{"formula": "hexagonal ZrZn2Ga", "sg": "P6_3/mmc", "xc": "PET-MAD-S 1.6 (machine-learned potential)", "elastic constant C11 [GPa]": 59.09, "elastic constant C12 [GPa]": 168.4, "elastic constant C13 [GPa]": 64.51, "elastic constant C33 [GPa]": 97.63, "elastic constant C44 [GPa]": 25.04}
{"formula": "MgIrLi2", "sg": "I4/mmm", "xc": "optB86b-vdW", "elastic constant C11 [GPa]": 81.76, "elastic constant C12 [GPa]": 91.85, "elastic constant C13 [GPa]": 50.58, "elastic constant C33 [GPa]": 61.39, "elastic constant C44 [GPa]": 37.94}
{"formula": "tetragonal PdAuGa2", "sg": "P4/mmm", "xc": "SevenNet-l3i5 (machine-learned potential)", "remark": "doubtful: it relaxed to a cell whose proportions differ from the given one's by over 8%", "elastic constant C11 [GPa]": 115.0, "elastic constant C12 [GPa]": 106.5, "elastic constant C13 [GPa]": 110.8, "elastic constant C33 [GPa]": 155.8, "elastic constant C44 [GPa]": -1.55}
{"formula": "CuAuAgSn2", "sg": "P3m1", "xc": "PET-OMat-S (machine-learned potential)", "remark": "doubtful: the cell is unstable against strain in DFT", "elastic constant C11 [GPa]": 66.93, "elastic constant C12 [GPa]": 79.84, "elastic constant C13 [GPa]": 57.86, "elastic constant C33 [GPa]": 117.3, "elastic constant C44 [GPa]": 4.94}
{"formula": "trigonal MnNiTe2O8", "sg": "P-3m1", "xc": "DFT-r2SCAN", "remark": "doubtful: the cell is unstable against strain in DFT", "elastic constant C11 [GPa]": 132.8, "elastic constant C12 [GPa]": 180.9, "elastic constant C13 [GPa]": 58.68, "elastic constant C33 [GPa]": 201.1, "elastic constant C44 [GPa]": 18.41}
{"formula": "BaLa2Nb2O9", "sg": "I4/mmm", "xc": "MACE-MPA-0+D3(BJ) (machine-learned potential)", "elastic constant C11 [GPa]": 294.1, "elastic constant C12 [GPa]": 72.37, "elastic constant C13 [GPa]": 78.56, "elastic constant C33 [GPa]": 128.0, "elastic constant C44 [GPa]": -49.98}
{"formula": "cubic Cs2TaBr6", "sg": "Fm-3m", "xc": "DFT-HSE06", "remark": "doubtful: the result may have an error that comes from the set-up or the analysis", "elastic constant C11 [GPa]": 0.25, "elastic constant C12 [GPa]": -14.23}
{"formula": "Ta12Cu3Ni", "sg": "I4/mmm", "xc": "DFT-PBEsol", "remark": "doubtful: the cell is unstable against strain in DFT", "elastic constant C11 [GPa]": 313.7, "elastic constant C12 [GPa]": 162.4, "elastic constant C13 [GPa]": 141.8, "elastic constant C33 [GPa]": 324.4, "elastic constant C44 [GPa]": 67.67}
{"formula": "In2CaGe", "sg": "Fm-3m", "xc": "PET-OMAD-S (machine-learned potential)", "remark": "doubtful: the cell is unstable against strain in DFT", "elastic constant C11 [GPa]": 29.97, "elastic constant C12 [GPa]": 52.06, "elastic constant C44 [GPa]": 9.96}
{"formula": "rhombohedral Li3MoO3Cl3", "sg": "R3", "xc": "PET-OMAD-S (machine-learned potential)", "elastic constant C11 [GPa]": 13.92, "elastic constant C12 [GPa]": 68.58, "elastic constant C13 [GPa]": 12.31, "elastic constant C33 [GPa]": 78.49, "elastic constant C44 [GPa]": -7.19}
{"formula": "tetragonal Au2CuAs", "sg": "P4/mmm", "xc": "PET-MAD-S 1.6 (machine-learned potential)", "elastic constant C11 [GPa]": 175.7, "elastic constant C12 [GPa]": 86.21, "elastic constant C13 [GPa]": 96.58, "elastic constant C33 [GPa]": 127.2, "elastic constant C44 [GPa]": -6.03}
{"formula": "NaK5P2", "sg": "P3m1", "xc": "DFT-PBEsol", "remark": "doubtful: the cell is unstable against strain in DFT", "elastic constant C11 [GPa]": 21.48, "elastic constant C12 [GPa]": 22.87, "elastic constant C13 [GPa]": 4.43, "elastic constant C33 [GPa]": 39.24, "elastic constant C44 [GPa]": 2.87}
{"formula": "cubic BaAgAlH6", "sg": "F-43m", "xc": "PET-MAD-S 1.6 (machine-learned potential)", "elastic constant C11 [GPa]": 41.64, "elastic constant C12 [GPa]": 49.44, "elastic constant C44 [GPa]": 21.29}
{"formula": "rhombohedral CaLa2IrO6", "sg": "R-3", "case": "lattice fixed to that of CaLa2CoO6", "xc": "MACE-MPA-0 (machine-learned potential)", "elastic constant C11 [GPa]": 261.5, "elastic constant C12 [GPa]": 166.3, "elastic constant C13 [GPa]": 125.4, "elastic constant C33 [GPa]": 185.7, "elastic constant C44 [GPa]": 3.80}
{"formula": "cubic Sc3As4", "sg": "I-43d", "xc": "PET-OMat-S (machine-learned potential)", "elastic constant C11 [GPa]": 77.34, "elastic constant C12 [GPa]": 91.04, "elastic constant C44 [GPa]": -37.78}
{"formula": "rhombohedral Pb2SnHgTe4", "sg": "R-3m", "xc": "SevenNet-0 (machine-learned potential)", "elastic constant C11 [GPa]": 32.41, "elastic constant C12 [GPa]": 53.07, "elastic constant C13 [GPa]": 28.48, "elastic constant C33 [GPa]": 50.76, "elastic constant C44 [GPa]": -28.12}
{"formula": "tetragonal W5Sb4", "sg": "I4/m", "xc": "PET-OMAD-S (machine-learned potential)", "elastic constant C11 [GPa]": 114.6, "elastic constant C12 [GPa]": 119.5, "elastic constant C13 [GPa]": 44.10, "elastic constant C33 [GPa]": 152.9, "elastic constant C44 [GPa]": 32.31}
{"formula": "SrK6F8", "sg": "R-3", "xc": "PET-MAD-S 1.6 (machine-learned potential)", "elastic constant C11 [GPa]": 59.21, "elastic constant C12 [GPa]": 32.40, "elastic constant C13 [GPa]": 21.70, "elastic constant C33 [GPa]": 28.20, "elastic constant C44 [GPa]": 7.74}
{"formula": "rhombohedral TiInF6", "sg": "R-3m", "xc": "DFT-r2SCAN", "remark": "doubtful: the cell is unstable against strain in DFT", "elastic constant C11 [GPa]": 40.12, "elastic constant C12 [GPa]": 148.4, "elastic constant C13 [GPa]": 49.20, "elastic constant C33 [GPa]": 111.1, "elastic constant C44 [GPa]": 0.83}
{"formula": "tetragonal V2NbCu3", "sg": "P4/mmm", "case": "lattice fixed to that of V2NbIr3", "xc": "SevenNet-0 (machine-learned potential)", "elastic constant C11 [GPa]": 107.4, "elastic constant C12 [GPa]": 101.2, "elastic constant C13 [GPa]": 114.2, "elastic constant C33 [GPa]": 125.2, "elastic constant C44 [GPa]": 83.13}
{"formula": "cubic RuAg", "sg": "Pm-3m", "xc": "DFT-PBEsol", "remark": "doubtful: the cell is unstable against strain in DFT", "elastic constant C11 [GPa]": 190.9, "elastic constant C12 [GPa]": 214.6, "elastic constant C44 [GPa]": 162.1}
{"formula": "trigonal InBSb2", "sg": "P3m1", "xc": "PET-OMat-S (machine-learned potential)", "elastic constant C11 [GPa]": 68.24, "elastic constant C12 [GPa]": 12.52, "elastic constant C13 [GPa]": 26.35, "elastic constant C33 [GPa]": 89.45, "elastic constant C44 [GPa]": -23.48}
{"formula": "tetragonal V4NbGa3", "sg": "I4/mmm", "xc": "PET-OMat-S (machine-learned potential)", "elastic constant C11 [GPa]": 256.3, "elastic constant C12 [GPa]": 31.73, "elastic constant C13 [GPa]": 121.7, "elastic constant C33 [GPa]": 176.1, "elastic constant C44 [GPa]": 86.29}
{"formula": "rhombohedral MgTi4Ag2Zn", "sg": "R-3m", "xc": "PET-OMat-S (machine-learned potential)", "elastic constant C11 [GPa]": 164.9, "elastic constant C12 [GPa]": 79.44, "elastic constant C13 [GPa]": 47.35, "elastic constant C33 [GPa]": 183.8, "elastic constant C44 [GPa]": 9.48}